First-principles data

## bond-breaking step that turns adsorbed HfBr3 into adsorbed HfBr2 plus bromine adatom on Hf/N-terminated HfN(100)
rev-vdW-DF2 results
remark: the program warned about an electronic state
breaking Hf-Br bond distance at the TS: 3.45 Å
transition-state imaginary-mode wavenumber with immobile slab atoms, sign dropped: 42 cm⁻¹
net charge on the adsorbate at the saddle point (Bader partitioning): -0.83 e
ΔE_ZPE‡ for the forward reaction: -0.01 eV